PBEsol predicts that B19 VPt has a bulk modulus of 267 GPa. MACE-MPA-0 (machine-learned potential) gives rhombohedral B2 C1 La1 (space group #166) a bulk modulus of 150 GPa.